First-principles data

InGaAsN in R3m; PET-OMAD-S (machine-learned potential); lowest optical phonon at the zone centre (negative if imaginary) 58.13 cm⁻¹
KInS2 in R-3m; GGA-PBEsol; lowest optical phonon at the zone centre (negative if imaginary) 96.88 cm⁻¹; mean electronic relative permittivity 5.618; long-wavelength refractive index (mean over directions) 2.370; birefringence (extraordinary less ordinary index) -0.355
MoS2, two-dimensional (2D) nanosheet, +2.4% in-plane biaxial strain; PET-OMat-S (machine-learned potential); lowest optical phonon at the zone centre (negative if imaginary) 265.8 cm⁻¹
WSTe in P-3m1, biaxial ε_∥ = -2.25%, (0001) plane; SevenNet-0+D3(BJ) (machine-learned potential); lowest optical phonon at the zone centre (negative if imaginary) 24.21 cm⁻¹
ordered Si0.5Ge0.25Sn0.25 in P3m1; GFN1-xTB (tight binding); lowest optical phonon at the zone centre (negative if imaginary) 49.74 cm⁻¹
LaNi2 in P6/mmm, on the lattice of LaAg2; CHGNet 0.3.0 (machine-learned potential); lowest optical phonon at the zone centre (negative if imaginary) -74.13 cm⁻¹
hexagonal K2CO3, +3% uniaxial deformation along [0001], cell otherwise fixed; GGA-PBE; lowest optical phonon at the zone centre (negative if imaginary) 40.10 cm⁻¹; mean electronic relative permittivity 2.228; long-wavelength refractive index (mean over directions) 1.493; birefringence (extraordinary less ordinary index) -0.139; vs measured: unstrained K2CO3 (monoclinic): refractive index 1.531 (at 589 nm, single value listed)
ZrSiO4 in F-43m, on the lattice of TiSiO4; GGA-PBEsol; lowest optical phonon at the zone centre (negative if imaginary) -229.8 cm⁻¹; mean electronic relative permittivity 2.296; vs measured: unstrained ZrSiO4 (zircon, I41/amd): electronic permittivity 3.84 (at optical frequencies, approximate)
InCuAg2 in Pmm2; PET-MAD-S 1.6 (machine-learned potential); lowest optical phonon at the zone centre (negative if imaginary) 63.75 cm⁻¹
ordered Zr0.5Ti0.5Ge0.75Si1.25 in C2; PET-OMat-S (machine-learned potential); lowest optical phonon at the zone centre (negative if imaginary) 108.6 cm⁻¹
KLiCrCl6 in F-43m; SevenNet-l3i5 (machine-learned potential); lowest optical phonon at the zone centre (negative if imaginary) -193.4 cm⁻¹
cubic perovskite PbMoO3 in Pm-3m, at 6 GPa; PET-OMAD-S (machine-learned potential); lowest optical phonon at the zone centre (negative if imaginary) 56.48 cm⁻¹
AlScCu2O4 in P-3m1; rigid-ion Morse (force field); lowest optical phonon at the zone centre (negative if imaginary) -61.73 cm⁻¹
ZrSi5C5Sn in P3m1; MACE-MPA-0 (machine-learned potential); lowest optical phonon at the zone centre (negative if imaginary) 36.72 cm⁻¹
InSc5N6 in P2/m; r²SCAN; lowest optical phonon at the zone centre (negative if imaginary) 128.6 cm⁻¹
ordered Hf0.5Ti0.5Se2 in I4_1/amd; MACE-MPA-0+D3(BJ) (machine-learned potential); lowest optical phonon at the zone centre (negative if imaginary) -35.50 cm⁻¹